Calculated properties

Crystal	System	Theory	Remark	Average Born effective charge of Sn along the a axis [e]	bb component of the Born effective charge tensor averaged over Sn sites [e]	Mean cc component of the Born effective charge tensor of Sn [e]	Average Born effective charge of O along the a axis [e]	bb component of the Born effective charge tensor averaged over O sites [e]	Mean cc component of the Born effective charge tensor of O [e]
(001)-stacked superlattice of perovskite-structured BaTiO3 and BaSnO3	1 and 1 cation planes in turn, stress-free, space group Amm2, pseudocubic axes a ≤ b	PBEsol on r2SCAN+rVV10 geometries	not checked against measurements	4.48	4.48	5.10	-2.60	-2.60	-2.72